Ni2BaSi(010) (Pmmn), terminated by Ni over BaSi
functional: r2SCAN meta-GGA
specific surface energy: 1.27 J m⁻²

CrYB4(010) (Pbam), terminated by 2 B over Y
functional: r2SCAN meta-GGA
specific surface energy: 3.00 J m⁻²